Simulation summary

With PBEsol, we obtain for BaRh2Zn2 (I4/mmm, #139) (remark: without LO-TO splitting) an ω_max(Γ) of 232 1/cm.